First-principles data

Q: What does CAM-B3LYP give for AgHg2GaSe4 [I-42m]?
A: The computed E_g (direct) is 2.823 eV.